DFT results

Task: estimate the DFT (r2SCAN) result for a Si dangling bond (backed by two O and one Si) with added S near the interface of SiO2 on Si(001) (model 2) (0.9 Å into the amorphous SiO2 from interface 1) (remark: one site in one model; the defect moves or rebonds away from this site; the site was built around H, so may be tight; a lower structure may be missing; the passivant also bonds to other atoms; includes a wider rearrangement of the stack; its rebonding leaves an atom further out short of a bond; not checked against measurements).
Answer: sulfur binding energy referenced to the free atom for a Fermi level at the silicon valence band edge (positive when bound) 2.53 eV

Task: estimate the HISS result for a silicon dangling bond back-bonded to three N atoms with an S atom added, near the interface of Si$_{3}$N$_{4}$ on the polar faces of GaN (1.0 Å into the amorphous Si3N4 from interface 2, the N face, (000-1), of GaN against Si3N4) (remark: one site in one model; the site was built around H, so may be tight; a lower structure may be missing; the passivant also bonds to other atoms; not checked against measurements).
Answer: binding energy of S relative to a free S atom (positive if bound), charge state -1 before and after binding 4.80 eV and S removal energy referenced to the free atom at E$_{F}$ = E$_{v}$ + E$_{g}$ of GaN (positive if bound) 4.80 eV

Task: estimate the HISS result for an As dangling bond (backed by one As, one Ga and one In) with added S near the interface of Al$_{2}$O$_{3}$ on As-terminated In$_{0.5}$Ga$_{0.5}$As(001) (0.9 Å into the In0.5Ga0.5As from interface 1, the upper As-terminated (001) face of In0.5Ga0.5As against Al2O3) (remark: one site in one model; the site was built around H, so may be tight; a lower structure may be missing; the passivant also bonds to other atoms; includes a wider rearrangement of the stack; not checked against measurements).
Answer: binding energy of S relative to a free S atom (positive if bound), charge state +1 before and after binding 3.50 eV

Task: estimate the DFT (r2SCAN) result for a Si dangling bond (backed by two Si and one O) with added S near the interface of HfO2/SiO2 on Si(001) (0.6 Å into the Si from interface 1, the upper (001) face of Si against SiO2) (remark: one site in one model; the site was built around H, so may be tight; a lower structure may be missing; the passivant also bonds to other atoms; its rebonding leaves an atom further out short of a bond; not checked against measurements).
Answer: binding energy of S relative to a free S atom (positive if bound), charge state 0 before and after binding 3.73 eV and sulfur binding energy referenced to the free atom for a Fermi level at the silicon valence band edge (positive when bound) 3.61 eV